Computed values

At the r2SCAN+U level, V2O3 in Iba2 shows an energy offset ΔE to the next same-spin valence band of 0.01 eV.